Calculated properties

Q: What does DFT-PBEsol give for Ga8P7As (space group R3) (-2% biaxial strain in the (0001) plane)?
A: The calculated band gap is 0.16 eV.

Task: estimate the PET-OMat-S (machine-learned potential) result for In5As2Sb3 (space group R3m).
Answer: bulk modulus 40 GPa